Computed values

* Al2Fe3Sn in P-3m1, No. 164: PET-OMat-S (machine-learned potential) enthalpy of formation -0.11 eV per atom
* Al4Co4NbTi2W in Cm, No. 8: GGA-PBEsol enthalpy of formation -0.31 eV per atom
* Ag2AsS4Sc in P2/m, No. 10: HSE06 hybrid DFT enthalpy of formation -0.70 eV per atom
* In3Se in Imm2, No. 44: GGA-PBEsol (remark: doubtful: it relaxed to a cell whose proportions differ from the given one's by over 8%) enthalpy of formation -0.17 eV per atom
* VAg4 in C2/m: PET-OMat-S (machine-learned potential) enthalpy of formation 0.24 eV per atom
* TaNbPt in P4/nmm: r2SCAN meta-GGA enthalpy of formation -0.47 eV per atom
* AlCl6Cs2Tl in Fm-3m, No. 225: r2SCAN meta-GGA enthalpy of formation -1.91 eV per atom
* FeMoSe4 in P2/c, No. 13: HSE06 hybrid DFT enthalpy of formation -0.16 eV per atom
* AlHf5Rh4 in P4/mmm, No. 123: r2SCAN meta-GGA enthalpy of formation -0.77 eV per atom
* Cd2Pb3Se5 in R-3m, No. 166: optPBE-vdW (remark: doubtful: it includes the strain energy of another functional's geometry) enthalpy of formation -0.55 eV per atom
* AgCdNi2Sc4 in R-3m, No. 166: BLYP (remark: doubtful: it includes the strain energy of another functional's geometry) enthalpy of formation -0.35 eV per atom
* Pb2SrTe3 in P-3m1, No. 164: GGA-PBEsol enthalpy of formation -0.81 eV per atom
* Li2O6RuSc in Fm-3m, No. 225: MS0 enthalpy of formation -1.74 eV per atom
* Cu4HfZn in F-43m, No. 216: vdW-DF3-opt1 (remark: doubtful: it includes the strain energy of another functional's geometry) enthalpy of formation -0.17 eV per atom
* ZrAgPb in I4/mmm: r2SCAN meta-GGA enthalpy of formation -0.14 eV per atom
* MoTe6W2 in C2/m, No. 12: r2SCAN+rVV10 enthalpy of formation -0.06 eV per atom